{"formula": "amorphous In-Ga-Zn oxide (In:Ga:Zn = 2:1:3)", "case": "O atom (bonded to 1 In, 1 Ga and 2 Zn; 2.86 Å from the defect) at an O vacancy holding one H (charge -1; as H on metal; the missing O was bonded to 2 In, 1 Ga and 1 Zn; nearest metals In at 2.0 Å, In at 2.2 Å, Zn at 2.5 Å, Ga at 3.0 Å and Zn at 3.1 Å)", "xc": "r2SCAN meta-GGA", "remark": "not checked against measurements; a learned potential made the glass; metals trap two of the electrons, and in HSE06 such forms are almost never as stable as charge +1; without the cell's charged background, about 0.2 eV higher per unit of positive charge; with the core hole its sign may differ", "initial-state O 1s binding energy relative to the average for oxygen in the defect-free film [eV]": 0.07, "O 1s binding energy shift in the initial-state approximation, relative to the same atom without the defect [eV]": 0.16}
{"formula": "a-InZnO (In:Zn = 5:1)", "case": "O atom (bonded to 3 In; 2.69 Å from the defect) at two interstitial H from a split H2 (charge 0; as one H on metal and a hydroxyl; the metals nearest to either H are In at 1.8 Å, Zn at 2.3 Å, In at 2.6 Å, In at 2.8 Å and In at 3.2 Å)", "xc": "r2SCAN meta-GGA", "remark": "not checked against measurements; a learned potential made the glass; with the core hole its sign may differ", "initial-state O 1s binding energy relative to the average for oxygen in the defect-free film [eV]": -0.94, "O 1s binding energy shift in the initial-state approximation, relative to the same atom without the defect [eV]": -0.54}